DFT results

Crystal	Case	Theory	Remark	Isotropic ²⁷Al hyperfine coupling a [MHz]	Axial ²⁷Al hyperfine coupling b (A∥ = a + 2b) [MHz]
sapphire (aluminum(III) oxide)	Cr_{Al} center, charge -2, spin 5/2, about C3 symmetry, nucleus: Al with 6 O at 1.78 to 2.02 Å, 3.01 Å from the atom with the most spin, mean of 3 alike	DD-PBE0 on HSE06 geometries	the isotropic part lacks core polarization	0.77	0.68